DFT results

LiCo2Pb6 (space group P4/mbm) / PBE / maximum spin magnetic moment on a single atom 1.310 μB
Eu2Cu3As4 (space group Ibam) / PBE+U / V/N 20.3 Å³ per atom
Ag2CoAl (space group Fm-3m) / PBE / ρ 8.235 g/cc / average nearest-neighbor distance 2.703 Å / length of lattice vector a 6.243 Å / Al-site bond length averaged over the 8 nearest neighbours 2.703 Å
monoclinic Pt2Co2GeSi3 (space group Pm) / WC / V/N 13.6 Å³ per atom
CaMg2As2 (space group P-3m1) / r2SCAN / bulk elastic modulus 55 GPa
orthorhombic BeF2 (beryllium fluoride) (space group Ibam) / PBE+D3(BJ) / lowest optical-branch frequency at the BZ center (negative for an imaginary mode) 99.84 cm-1
WS2 (tungsten sulfide), 2D sheet, -1% biaxial strain in its plane / PET-MAD-S 1.6 (machine-learned potential) (remark: without LO-TO splitting) / highest optical phonon frequency at Γ 412 cm-1
trigonal ScIn2YN4 (scandium indium yttrium nitride) (space group P3m1) / PBEsol / elastic stiffness c13 106.7 GPa / elastic stiffness c33 104.7 GPa / elastic stiffness c44 52.33 GPa / Poisson's ratio (Hill) 0.357 / speed of sound (longitudinal, polycrystalline) 5.466 km/s / transverse sound velocity v_t of the polycrystalline aggregate 2.579 km/s